Simulation summary

| Formula | Space group | System | Functional | MLIP-BTE ⟨κ_lat⟩ at room temperature [W m-1 K-1] | Lattice thermal conductivity along the most conductive direction at room temperature from the Boltzmann transport equation with a machine-learned potential [W m-1 K-1] | Phonon thermal conductivity κph in the direction where it is lowest, from the Boltzmann equation with an ML potential at room temperature [W m-1 K-1] | κph anisotropy ratio (max/min, 300 K, MLFF + BTE) | κL,avg (300 K, isotopically pure, BTE, MLIP) [W m-1 K-1] | Mode-averaged relative phonon linewidth ⟨Γ/ω⟩ (MLFF + BTE, 300 K) [%] |
|---|---|---|---|---|---|---|---|---|---|
| GaAsO3 | P6322 | temperature: 300 | Boltzmann equation in PET-MAD, on a structure that the potential relaxed and DFT didn't | 11.70 | 16.97 | 1.17 | 14.44 | 11.82 | 1.8 |
| SrGa2P2 | No. 166 | temperature: 300 | Boltzmann equation in PET-MAD, on a structure that the potential relaxed and DFT didn't | 11.36 | 11.69 | 10.71 | 1.09 | 11.61 | 1.0 |